Crystal & Symmetry & Functional & Largest spin moment on one atom [μB] \\
\hline
SnMnCs$_2$Te$_4$ & Fddd & HISS & 4.599 \\